Calculated properties

Calculations on H_O in a-InGaO (In:Ga = 3:1) (sample size 14 (sites that can act as electron traps), Fermi level at EC) with HSE06 (relaxed in HSE06) (remark: a learned potential made the glass; not checked against measurements) yield a share of sites whose stable charge is +1 of 100 %. Calculations on V_O + 1H defect complex in low-density a-InGaZnO4, ρ = 5.24 g cm⁻³ (sample size 24 (sites that can act as electron traps), Fermi level at EC) with DFT-HSE06 (remark: a learned potential made the glass; not checked against measurements) yield a share of sites whose stable charge is +1 of 96 % and a share of sites whose stable charge is -1 of 4 %. Calculations on an O vacancy holding one H in amorphous In-Ga-Zn oxide (In:Ga:Zn = 1:3:2) (24 sampled sites that can trap electrons, Fermi level at the conduction band minimum) with DFT-HSE06 (remark: a learned potential made the glass; not checked against measurements) yield a share of sites whose stable charge is +1 of 88 % and a share of sites whose stable charge is -1 of 12 %. Calculations on an O vacancy holding one H in amorphous In-Zn oxide (In:Zn = 2:1) (18 sampled sites that can trap electrons, Fermi level at the conduction band minimum) with DFT-HSE06 (remark: a learned potential made the glass; not checked against measurements) yield a share of sites whose stable charge is +1 of 100 %. Calculations on H interstitial in amorphous In-Ga-Zn-O (In:Ga:Zn = 4:1:1) (sample size 28 (sites that can act as electron traps), Fermi level at EC) with HISS (remark: a learned potential made the glass) yield a share of sites whose stable charge is +1 of 100 %. Calculations on H_O in a-InGaO (In:Ga = 1:5) (sample size 24 (sites that can act as electron traps), Fermi level at EC) with DFT-HSE06 (remark: a learned potential made the glass; not checked against measurements) yield a share of sites whose stable charge is +1 of 88 % and a share of sites whose stable charge is -1 of 12 %. With HISS, we obtain for H interstitial in amorphous In-Ga-Zn-O (In:Ga:Zn = 2:3:1) (sample size 32 (sites that can act as electron traps), Fermi level at EC) (remark: a learned potential made the glass) a share of sites whose stable charge is +1 of 75 % and a share of sites whose stable charge is -1 of 25 %. Calculations on interstitial H in non-crystalline In-Zn oxide of metal ratio In:Zn = 1:5 (sample size 24 (sites that can act as electron traps), Fermi level at EC) with DD-PBE0 (remark: a learned potential made the glass) yield a share of sites whose stable charge is +1 of 100 %. With HSE06 (relaxed in HSE06), we obtain for interstitial H in amorphous In-Ga-Zn oxide (In:Ga:Zn = 1:1:2) (31 sampled sites that can trap electrons, Fermi level at the conduction band minimum) (remark: a learned potential made the glass) a share of sites whose stable charge is +1 of 100 %. With DFT-HSE06, we obtain for an O vacancy holding one H in amorphous In-Ga-Zn oxide (In:Ga:Zn = 3:2:1) (23 sampled sites that can trap electrons, Fermi level at the conduction band minimum) (remark: a learned potential made the glass; not checked against measurements) a share of sites whose stable charge is +1 of 100 %. Calculations on substitutional hydrogen on an oxygen site, H_O, in amorphous indium gallium zinc oxide (In:Ga:Zn = 4:2:3) (sample size 17 (sites that can act as electron traps), Fermi level at EC) with DD-PBE0 (remark: a learned potential made the glass; not checked against measurements) yield a share of sites whose stable charge is +1 of 100 %. With HSE06 (relaxed in HSE06), we obtain for interstitial H in amorphous Ga-Zn oxide (Ga:Zn = 1:2) (27 sampled sites that can trap electrons, Fermi level at the conduction band minimum) (remark: a learned potential made the glass) a share of sites whose stable charge is +1 of 100 %. Calculations on H interstitial in amorphous In-Ga-Zn-O (In:Ga:Zn = 5:1:6) (sample size 28 (sites that can act as electron traps), Fermi level at EC) with DFT-HSE06 (remark: a learned potential made the glass) yield a share of sites whose stable charge is +1 of 100 %. Calculations on substitutional hydrogen on an oxygen site, H_O, in amorphous indium tin zinc oxide (In:Sn:Zn = 3:1:2) (sample size 10 (sites that can act as electron traps), Fermi level at EC) with HSE06 (relaxed in HSE06) (remark: a learned potential made the glass; not checked against measurements) yield a share of sites whose stable charge is +1 of 100 %. Calculations on H_O in a-GaZnO (Ga:Zn = 2:1) (sample size 24 (sites that can act as electron traps), Fermi level at EC) with DFT-r2SCAN (remark: a learned potential made the glass; not checked against measurements) yield a share of sites whose stable charge is +1 of 100 %. With DFT-r2SCAN, we obtain for H_O in a-InGaO (In:Ga = 1:1) (sample size 24 (sites that can act as electron traps), Fermi level at EC) (remark: a learned potential made the glass; not checked against measurements) a share of sites whose stable charge is +1 of 100 %. With HSE06 (relaxed in HSE06), we obtain for H interstitial in amorphous In-Ga-Zn-O (In:Ga:Zn = 5:1:3) (sample size 21 (sites that can act as electron traps), Fermi level at EC) (remark: a learned potential made the glass) a share of sites whose stable charge is +1 of 100 %. With DFT-HSE06, we obtain for interstitial H in amorphous In-Ga-Zn oxide (In:Ga:Zn = 1:4:1) (32 sampled sites that can trap electrons, Fermi level at the conduction band minimum) (remark: a learned potential made the glass) a share of sites whose stable charge is +1 of 94 % and a share of sites whose stable charge is -1 of 6 %. Calculations on H interstitial in amorphous In-Ga-Zn-O (In:Ga:Zn = 3:1:1) (sample size 32 (sites that can act as electron traps), Fermi level at EC) with HISS (remark: a learned potential made the glass) yield a share of sites whose stable charge is +1 of 100 %. Calculations on substitutional hydrogen on an oxygen site, H_O, in amorphous indium gallium zinc oxide (In:Ga:Zn = 2:1:1) (sample size 24 (sites that can act as electron traps), Fermi level at EC) with DD-PBE0 (remark: a learned potential made the glass; not checked against measurements) yield a share of sites whose stable charge is +1 of 100 %. Calculations on H interstitial in amorphous In-Ga-Zn-O (In:Ga:Zn = 3:1:2) (sample size 28 (sites that can act as electron traps), Fermi level at EC) with DFT-HSE06 (remark: a learned potential made the glass) yield a share of sites whose stable charge is +1 of 100 %.